{"formula": "bixbyite yttria", "case": "Li replacing Y (LiY), site 8a at 0 0 0", "xc": "r²SCAN with HSE06 band edges", "ZPL (e⁻ capture at q = -1) [eV]": 4.04, "relaxation energy E_rel (electron capture, initial charge -1) [eV]": 1.18, "mean phonon energy ħω for electron capture at q = -1 [meV]": 50, "HR factor S, lower limit (e⁻ capture, charge state -1)": 23.7, "classical ΔEb for nonradiative electron capture at charge -1 [eV]": 1.73, "luminescence peak if a centre of charge -1 captures an electron radiatively [eV]": 2.86}
{"formula": "Li8N2Te", "sg": "I41md", "case": "C replacing N (CN)", "xc": "r²SCAN with HSE06 band edges", "0–0 transition energy for hole capture starting from charge state -1 [eV]": 1.96, "structural relaxation energy after a defect of charge -1 captures a hole [eV]": 0.56, "mean energy of the phonons coupled to hole capture by a centre of charge -1 [meV]": 66, "lower bound on the Huang–Rhys factor S for hole capture in charge state -1": 8.6, "crossing-point barrier for nonradiative multiphonon hole capture by the center in charge state -1 [eV]": 0.86, "photoluminescence peak energy for radiative recombination of a valence-band hole with the defect in charge state -1 [eV]": 1.39}